DFT results

compound, system, functional, density of states within about 0.4 eV of the Fermi energy [states/eV per atom], spin polarization near EF [%], total spin moment ms of the cell [Bohr magnetons], largest atomic spin magnetic moment [Bohr magnetons]
delafossite PtCoO2, "Au_Co defect, 1 of 7 replaced", PBEsol, 0.403, 6.03, 1.468, 0.445